Calculations on a surface Co atom (bonded to 7 Si, and to C of the adsorbate; 0.3 Å below the adsorbate-free surface's top heavy atom) beside intact adsorbed CO on bare CoSi2(111), ending in a Si-Co-Si trilayer (coverage 0.91 per nm²) with r2SCAN ΔSCF on r2SCAN+rVV10 geometries (remark: its lab check passed, but had no case like this) yield a ΔE_B(Co 2p3/2) relative to the substrate line of 0.49 eV, an initial-state part of BE(Co 2p3/2) − BE(substrate Co 2p3/2) of 0.59 eV and a core-hole screening contribution to the Co 2p3/2 BE shift relative to the substrate signal of -0.10 eV.